Computed values

Task: estimate the HSE06 result for the complex formed by a Ga vacancy defect and the H interstitial in GaAs (gallium(III) arsenide) (minimum-energy configuration at every charge state).
Answer: V_rel (q = -1, E_F = VBM) -6.0 Å3, defect relaxation volume in charge state -1 at E_F = E_CBM -24.9 Å3, biaxial strain coefficient of the defect formation energy ((001) plane, tensile positive), lowest value over all orientations, charge state -1, Fermi energy at the valence-band edge 11 meV/%, maximum dE_f/dε over defect orientations for biaxial tensile strain in the (001) plane, q = -1, E_F at the VBM 42 meV/%, rate of change of the formation energy with uniaxial-stress tensile strain along [110], q = -1, Fermi energy at the valence band edge, lowest value over orientations -10 meV/% and strain coefficient of the formation energy (tension positive) for uniaxial loading along [110] with free lateral relaxation, most positive over orientations, charge -1, Fermi level at E_V 35 meV/%

Task: estimate the r²SCAN result for Cl on C's site next to Sc on Si's site in 4H-SiC [P63mc] (in its lowest form at each charge) (remark: not checked against measurements).
Answer: Ω_rel at q = 0 21.2 Å3, dE_f/dε for biaxial strain in the (001) plane, tension positive, q = 0 -717 meV/%, minimum ∂E_form/∂ε over orientations, uniaxial tension along [100] with lateral relaxation, charge state 0 -297 meV/% and dE_f/dε for uniaxial stress ∥ [100] (ε > 0 in tension, q = 0, max. over orientations) -267 meV/%

Task: estimate the r²SCAN result for C on O's site next to interstitial Na in α-quartz SiO2 [P3221] (in its lowest form at each charge) (remark: not checked against measurements).
Answer: V_rel (q = -1, E_F = VBM) 26.5 Å3, defect relaxation volume in charge state -1 at E_F = E_CBM 11.6 Å3, formation energy shift per percent of tensile biaxial (001) strain, q = -1, at E_F = E_V -110 meV/%, rate of change of the formation energy with uniaxial-stress tensile strain along [100], q = -1, Fermi energy at the valence band edge, lowest value over orientations -65 meV/% and strain coefficient of the formation energy (tension positive) for uniaxial loading along [100] with free lateral relaxation, most positive over orientations, charge -1, Fermi level at E_V -24 meV/%

Task: estimate the DD-r²SCAN result for the complex formed by a C atom occupying an O lattice site and a Ta atom occupying a Hf lattice site in monoclinic hafnium dioxide [P2₁/c, No. 14] (minimum-energy configuration at every charge state) (remark: not checked against measurements).
Answer: V_rel (q = +2, E_F = VBM) -0.4 Å3 and defect relaxation volume in charge state +2 at E_F = E_CBM 2.1 Å3

Q: What does DD-r²SCAN give for the complex formed by a Ca atom occupying a Zr lattice site and a Si atom occupying a Zr lattice site in monoclinic zirconium oxide (minimum-energy configuration at every charge state) (remark: not checked against measurements)?
A: The V_rel (q = -2, E_F = VBM) is 11.4 Å3, the defect relaxation volume in charge state -2 at E_F = E_CBM is 10.7 Å3, the formation energy shift per percent of tensile biaxial (001) strain, q = -2, at E_F = E_V is -113 meV/% and the linear coefficient of E_f(ε) for uniaxial stress in the [100] direction, ε > 0 in tension, charge state -2, ε_F at the VBM is -198 meV/%.

Q: What does r²SCAN give for the N interstitial in θ-aluminium oxide (in the most stable geometry along its diffusion pathway) (remark: not checked against measurements)?
A: The V_rel (q = -1, E_F = VBM) is 8.8 Å3 and the defect relaxation volume in charge state -1 at E_F = E_CBM is 1.6 Å3.

Task: estimate the DD-r²SCAN result for the complex formed by a C atom occupying a N lattice site and a Sc atom occupying an Al lattice site in AlN (aluminium nitride) (minimum-energy configuration at every charge state) (remark: the pair may not be bound; not checked against measurements).
Answer: V_rel (q = -1, E_F = VBM) 11.0 Å3, defect relaxation volume in charge state -1 at E_F = E_CBM 4.0 Å3, formation energy shift per percent of tensile biaxial (001) strain, q = -1, at E_F = E_V -432 meV/% and linear coefficient of E_f(ε) for uniaxial stress in the [100] direction, ε > 0 in tension, charge state -1, ε_F at the VBM -154 meV/%

Q: What does HSE06 give for the complex formed by substitutional Be and substitutional Be in diamond (carbon) (minimum-energy configuration at every charge state)?
A: The V_rel (q = -1, E_F = VBM) is 6.8 Å3, the defect relaxation volume in charge state -1 at E_F = E_CBM is 5.9 Å3, the biaxial strain coefficient of the defect formation energy ((001) plane, tensile positive), lowest value over all orientations, charge state -1, Fermi energy at the valence-band edge is -378 meV/%, the maximum dE_f/dε over defect orientations for biaxial tensile strain in the (001) plane, q = -1, E_F at the VBM is -338 meV/%, the rate of change of the formation energy with uniaxial-stress tensile strain along [110], q = -1, Fermi energy at the valence band edge, lowest value over orientations is -304 meV/% and the strain coefficient of the formation energy (tension positive) for uniaxial loading along [110] with free lateral relaxation, most positive over orientations, charge -1, Fermi level at E_V is -70 meV/%.

Task: estimate the HSE06 result for Ca on Ga's site next to Zn on Ga's site in wurtzite GaN [P63mc] (in its lowest form at each charge) (remark: not checked against measurements).
Answer: V_rel (q = -1, E_F = VBM) 12.6 Å3, defect relaxation volume in charge state -1 at E_F = E_CBM 6.5 Å3, formation energy shift per percent of tensile biaxial (001) strain, q = -1, at E_F = E_V -270 meV/%, rate of change of the formation energy with uniaxial-stress tensile strain along [100], q = -1, Fermi energy at the valence band edge, lowest value over orientations -92 meV/% and strain coefficient of the formation energy (tension positive) for uniaxial loading along [100] with free lateral relaxation, most positive over orientations, charge -1, Fermi level at E_V -91 meV/%

Task: estimate the HSE06 result for the complex formed by a Na atom occupying a Ca lattice site and a Ca vacancy defect in fluorite calcium difluoride (in the most stable geometry along its diffusion pathway) (remark: the pair may not be bound; not checked against measurements).
Answer: V_rel (q = -3, E_F = VBM) 27.3 Å3 and defect relaxation volume in charge state -3 at E_F = E_CBM -9.2 Å3

Q: What does HSE06 give for the complex formed by a Ga atom occupying a Hf lattice site and the H interstitial in ordered Hf₀.₅Zr₀.₅O₂ [Pc, No. 7] (ordered alloy, lowest-energy configuration for each charge state) (remark: not checked against measurements)?
A: The Ω_rel at q = 0 is 1.2 Å3, the dE_f/dε for biaxial strain in the (001) plane, tension positive, q = 0 is 4 meV/% and the formation energy change per unit tensile strain under [100] uniaxial stress, defect charge 0 is -59 meV/%.

Q: What does HSE06 give for the complex formed by a Li atom occupying a Ga lattice site and a Sn atom occupying a Ga lattice site in β-gallia (minimum-energy configuration at every charge state) (remark: not checked against measurements)?
A: The V_rel (q = +1, E_F = VBM) is 8.9 Å3 and the defect relaxation volume in charge state +1 at E_F = E_CBM is 16.3 Å3.